MgYRh4Sb2 (magnesium yttrium rhodium antimonide) in R-3m, (11-20) face, film thickness 11.1 Å by r2SCAN → E_surf 1.18 J/m^2
TiRhAs (titanium rhodium arsenide) in P-62m, (10-10) face, film thickness 16.7 Å by HSE06 (remark: doubtful: it includes the strain energy of another functional's geometry) → E_surf 2.07 J/m^2
SrMgPd4Sn2 intermetallic in R-3m, (11-20) face, film thickness 9.0 Å by HSE12s (remark: doubtful: it includes the strain energy of another functional's geometry) → E_surf 0.91 J/m^2
Ti4NiZn intermetallic in P4/mmm, (110) face, film thickness 6.3 Å by PET-OMat-S (machine-learned potential) → E_surf 1.84 J/m^2
Ru3PtGa4 intermetallic in R-3m, (10-10) face, film thickness 4.9 Å by r²SCAN+D3(BJ) (remark: doubtful: it includes the strain energy of another functional's geometry) → E_surf 2.46 J/m^2
tungsten dioxide (WO2) in Fm-3m, (110) face, film thickness 8.6 Å by r2SCAN → E_surf 1.31 J/m^2
SrYAgSSe2 in Cmcm, (110) surface, 7.8 Å film by HSE06 → E_surf 0.61 J/m^2
Ba4AuAg2 intermetallic in C2/m, (110) face, film thickness 13.8 Å by PBEsol → E_surf 0.54 J/m^2
Cs2CaClI3 in Immm, (010) surface, 15.1 Å film by PBEsol → E_surf 0.13 J/m^2
Sc2HfZn6 intermetallic in P6/mmm, (10-10) face, film thickness 12.9 Å by PBEsol → E_surf 1.67 J/m^2
V5Al3 intermetallic in I-4m2, (100) face, film thickness 9.2 Å by optPBE-vdW (remark: doubtful: it includes the strain energy of another functional's geometry) → E_surf 2.25 J/m^2
Y3AgZn2 in P4/mmm, (110) surface, 10.0 Å film by r²SCAN+D3(BJ) → E_surf 1.35 J/m^2
SrZnGa intermetallic in P6_3/mmc, (11-20) face, film thickness 9.1 Å by r2SCAN → E_surf 0.94 J/m^2
PdAu2In intermetallic in I-4m2, (100) face, film thickness 10.3 Å by r²SCAN+D3(BJ) → E_surf 1.45 J/m^2
L12 FePd3(311) in Pm-3m, film thickness 6.9 Å by PET-OMat-S (machine-learned potential) → E_surf 1.65 J/m^2
CoNi2Al4 intermetallic in C2/m, (100) face, film thickness 13.1 Å by PBEsol → E_surf 1.69 J/m^2
Rb2CuTaS4 (rubidium copper tantalum sulfide) in Fddd, (100) face, film thickness 4.1 Å by MACE-MPA-0 (machine-learned potential) → E_surf 0.85 J/m^2
PtCu3 intermetallic in I4/mmm, (100) face, film thickness 9.3 Å by PET-OMat-S (machine-learned potential) → E_surf 1.72 J/m^2
V4C3 in R-3m, (10-11) surface, 12.5 Å film by PBEsol → E_surf 3.81 J/m^2
ordered InP0.8Sb0.2(010) in Cm, film thickness 8.5 Å by HSE06 → E_surf 0.57 J/m^2
CaZr5N6 (calcium zirconium nitride) in C2/m, (010) face, film thickness 9.7 Å by PBEsol → E_surf 3.26 J/m^2
TiZn3 intermetallic in P6_3/mmc, (0001) face, film thickness 8.5 Å by vdW-DF-C09 → E_surf 2.07 J/m^2
ordered PbS0.75Se0.25(001) in P2_1/m, film thickness 11.9 Å by PBEsol → E_surf 0.21 J/m^2
Hf5In2 intermetallic in C2/m, (100) face, film thickness 6.3 Å by PBEsol → E_surf 1.84 J/m^2